{"compound": "Ba3P3O10Br", "space_group": "P212121", "method": "DFT-r2SCAN", "energy of formation [eV per atom]": -2.91}
{"compound": "GdRh3B2", "space_group": "P6/mmm", "method": "DFT-r2SCAN", "shear modulus [GPa]": 68.6, "Young's modulus [GPa]": 186, "Poisson ratio": 0.36, "density [g/cm³]": 10.3, "hydrostatic bulk modulus [GPa]": 214, "universal anisotropy index": 8.3}
{"compound": "Eu2(CO3)3", "space_group": "No. 5", "method": "DFT-r2SCAN", "elastic constant (C46) [GPa]": 0.5}
{"compound": "C5H6N4O3", "space_group": "No. 14", "method": "DFT-HSE06", "calculated least direct gap [eV]": 3.04, "calculated band gap with spin-orbit coupling [eV]": 3.03}
{"compound": "Na3H5Se4O16", "space_group": "No. 2", "method": "DFT-r2SCAN", "shear modulus [GPa]": 15.4, "Young's modulus [GPa]": 38.2, "Poisson ratio": 0.24, "density [g/cm³]": 3.07, "hydrostatic bulk modulus [GPa]": 23.5, "universal anisotropy index": 0.42}
{"compound": "Pr3Mn2Sb3O14", "space_group": "R-3m", "method": "DFT-HSE06", "remark": "4f levels left out", "calculated band gap [eV]": 2.40}
{"compound": "AgCrGeSe3", "space_group": "No. 63", "method": "DFT-r2SCAN", "net moment [μB per atom]": 0.00}
{"compound": "La-Co-Ga compound LaCo9Ga4", "space_group": "No. 140", "method": "DFT-r2SCAN", "volume [Å³ per atom]": 13.5}
{"compound": "protactinium uranium oxide PaU2O8", "space_group": "No. 51", "method": "DFT-r2SCAN", "electron mass (along b) [m_e]": 20}
{"compound": "Ca-Zn-Ga-Al compound CaZn2GaAl", "space_group": "No. 119", "method": "DFT-r2SCAN", "mean Bader charge (Ca) [e]": 1.38, "mean Bader charge (Zn) [e]": -0.86, "mean Bader charge (Ga) [e]": -0.48, "mean Bader charge (Al) [e]": 0.82}
{"compound": "HfAuZn2", "space_group": "P4/mmm", "method": "DFT-r2SCAN", "states at the Fermi level per eV per atom of its element (Hf 5d)": 1.59, "states at the Fermi level per eV per atom of its element (Au 5d)": 0.16, "states at the Fermi level per eV per atom of its element (Zn 3d)": 0.015}
{"compound": "Pd-Ag-Al compound Pd5AgAl6", "space_group": "No. 10", "method": "DFT-r2SCAN", "volume [Å³ per atom]": 14.5}
{"compound": "strontium palladium hafnium oxide Sr2PdHfO6", "space_group": "No. 225", "method": "DFT-r2SCAN", "distance to the next valence band [eV]": 0.00}
{"compound": "C9H11N3O2S", "space_group": "No. 2", "method": "r2SCAN+rVV10", "volume [Å³ per atom]": 9.4}
{"compound": "lithium digermanate", "space_group": "No. 37", "method": "r2SCAN shifted to the HSE06 gap", "refractive index at 589 nm (along a)": 1.64, "refractive index at 589 nm (along b)": 1.65, "refractive index at 589 nm (along c)": 1.65}
{"compound": "SrIrO3", "space_group": "C2/c", "method": "DFT-r2SCAN", "mean Bader basin volume (Sr) [Å³]": 15.1, "mean Bader basin volume (Ir) [Å³]": 12.1, "mean Bader basin volume (O) [Å³]": 11.4}
{"compound": "manganese hydrazinium sulfate", "space_group": "No. 2", "method": "r2SCAN+U+rVV10", "nearest neighbours (N–H) [Å]": 1.02, "nearest neighbours (S–O) [Å]": 1.48, "nearest neighbours (Mn–O) [Å]": 2.17}
{"compound": "CaGaO2Br", "space_group": "No. 12", "method": "r2SCAN + SOC", "r2SCAN gap with the coupling [eV]": 4.08}
{"compound": "lanthanum palladium platinum silicide La2Pd2Pt4Si", "space_group": "No. 139", "method": "DFT-r2SCAN", "states at the Fermi level [per eV per atom]": 0.41}
{"compound": "Pd-Pt-Ag compound Pd3Pt2Ag", "space_group": "No. 123", "method": "DFT-r2SCAN", "interband ε2 (3 eV)": 11, "interband ε2 (5 eV)": 4.4}
{"compound": "Ag5Br4F", "space_group": "No. 160", "method": "DFT-HSE06", "calculated least direct gap [eV]": 1.25, "calculated band gap with spin-orbit coupling [eV]": 1.17}
{"compound": "Y4As3Te", "space_group": "No. 47", "method": "r2SCAN+rVV10", "calculated band gap with spin-orbit coupling [eV]": 0.00}
{"compound": "FeCo3Ga2", "space_group": "P4/mmm", "method": "DFT-r2SCAN", "volume [Å³ per atom]": 11.6}
{"compound": "C15H5BBr2Cl4F2N2O", "space_group": "No. 2", "method": "r2SCAN+rVV10", "mean Bader basin volume (Cl) [Å³]": 29.2, "mean Bader basin volume (F) [Å³]": 16.0}
{"compound": "Ir2S2BrCl", "space_group": "No. 25", "method": "r2SCAN+rVV10 shifted to the HSE06 gap", "refractive index at long wavelengths": 3.47, "electronic permittivity": 12.1, "refractive index at 589 nm": 4.27, "birefringence at long wavelengths": 2.108, "birefringence at 589 nm": 3.756, "onset of direct absorption at 1 per μm [eV]": 1.17}
{"compound": "USn2Cl8", "space_group": "C2/m", "method": "r2SCAN+rVV10", "net moment [μB per atom]": 0.00}
{"compound": "HoNbO4", "space_group": "C2/c", "method": "DFT-r2SCAN", "energy of formation [eV per atom]": -3.49}
{"compound": "NaHgPS4", "space_group": "I-4", "method": "DFT-HSE06", "calculated least direct gap [eV]": 3.72, "calculated band gap with spin-orbit coupling [eV]": 3.32, "calculated least direct gap with spin-orbit coupling [eV]": 3.72}
{"compound": "C20H20CdN2O8", "space_group": "No. 2", "method": "DFT-r2SCAN", "r2SCAN gap without the coupling [eV]": 1.80}
{"compound": "NaCrAs2O7", "space_group": "No. 5", "method": "DFT-HSE06", "calculated least direct gap [eV]": 4.61}
{"compound": "KNaZrF6", "space_group": "P-31c", "method": "DFT-r2SCAN", "mean Bader basin volume (K) [Å³]": 21.0, "mean Bader basin volume (Na) [Å³]": 8.2, "mean Bader basin volume (Zr) [Å³]": 9.9, "mean Bader basin volume (F) [Å³]": 18.6}
{"compound": "Ba-Ir-Zn-Al compound BaIrZn2Al", "space_group": "No. 123", "method": "DFT-r2SCAN", "interband ε2 (3 eV)": 16, "interband ε2 (5 eV)": 7.9}